Ta(NtBu)(NEt2)3 adsorbed on hydroxylated bixbyite Y2O3(111), with 3.1 bridging OH per nm², undissociated, 0.52 molecules/nm² / r²SCAN+rVV10 / length of the shortest adsorbate-to-surface H-Y bond 2.72 Å / shortest H···N hydrogen-bond distance (surface O-H donor) 2.15 Å / largest change in Ta–N bond distance upon adsorption 0.019 Å